Computed values

Task: estimate the OFR2 result for Ac1 Lu1 Te3 in No. 63.
Answer: volume 33.3 Å3/atom

Task: estimate the r²SCAN result for rhombohedral perovskite BiAlO3.
Answer: compression modulus 140 GPa

Task: estimate the LDA result for Al1 Ga3 N1 P3 in No. 25.
Answer: formation energy from the elements -0.40 eV atom⁻¹

Q: What does r2SCAN+rVV10 give for Bi2 Ge2 Se5 Te1 in No. 8 (remark: doubtful: it includes the strain energy of another functional's geometry)?
A: The enthalpy of mixing ΔH_mix from the P-31m end members GeBiTe3 and GeBiSe3 is 3.398 meV/atom.

Task: estimate the LDA result for CaAg4P2 in Cmmm.
Answer: electronic density of states near the Fermi level (within about 0.2 eV) 0.265 states/eV per atom

Task: estimate the rev-vdW-DF2 result for Ga3 In1 P2 Sb2 in No. 160 (remark: doubtful: it includes the strain energy of another functional's geometry).
Answer: formation energy from the elements -0.12 eV atom⁻¹

Task: estimate the HSE12s result for Al1 Ca1 Hf1 Ir2 in No. 119.
Answer: lowest zone-center optical phonon frequency (negative if imaginary) 107.2 cm^-1

Task: estimate the PBEsol+D3(BJ) result for Cd1 Mg2 S1 Se3 Zn1 in No. 8 (remark: doubtful: it includes the strain energy of another functional's geometry).
Answer: formation energy from the elements -0.91 eV atom⁻¹

Q: What does r²SCAN give for lithium orthophosphate in No. 215?
A: The formation energy from the elements is -2.45 eV atom⁻¹.
Measurements on Li3PO4 (phase not stated) find a formation enthalpy of -2095.8 kJ/mol (298.15 K).

Q: What does RPA@r2SCAN give for Mg2 Pb1 Sc1 in No. 123?
A: The formation energy from the elements is -0.28 eV atom⁻¹.

Task: estimate the LDA result for dicobalt germanide in No. 225 (remark: doubtful).
Answer: spin polarization near EF -48.58 % and largest atomic spin magnetic moment 0.479 μB

Task: estimate the LDA result for Al1 Bi3 Se6 in No. 160.
Answer: formation energy from the elements -0.44 eV atom⁻¹